Calculated properties

With WC, we obtain for Al2AsSb (P-4m2) a formation energy per atom of -0.27 eV atom⁻¹.

With MACE-MPA-0 (machine-learned potential), we obtain for Zn5CuO6 (P3m1) a formation energy per atom of -1.39 eV atom⁻¹.

With DFT-PBE, we obtain for niobium dioxide bromide (P4/mmm) a formation energy per atom of -2.02 eV atom⁻¹.

Calculations on SnHfO4 (R-3m) with DFT-PBE yield a formation energy per atom of -2.38 eV atom⁻¹.

Calculations on Pb3CdCs4Br12 (Im-3m) with LAK yield a formation energy per atom of -1.66 eV atom⁻¹.

Calculations on SnGeSi4 (P3m1) with DFT-r2SCAN yield a formation energy per atom of 0.10 eV atom⁻¹.

With DFT-PBE, we obtain for BaMgF2I2 (Cm) a formation energy per atom of -2.56 eV atom⁻¹.

Calculations on Al3Ga4As7 (Cm) (Cm-ordered, unlike-pair fraction 48%) with DFT-r2SCAN yield a formation energy per atom of -0.53 eV atom⁻¹.

Calculations on SnPbCs2Br5Cl (Amm2) with MACE-MPA-0 (machine-learned potential) yield a formation energy per atom of -1.45 eV atom⁻¹.

Calculations on ScCsTl2F6 (I4/m) with DFT-PBEsol yield a formation energy per atom of -2.82 eV atom⁻¹.

With DFT-PBEsol, we obtain for Pt2GeSi (Pmc2_1) a formation energy per atom of -0.60 eV atom⁻¹.

With DFT-PBE, we obtain for Ni3Ru7 (Amm2) a formation energy per atom of 0.06 eV atom⁻¹.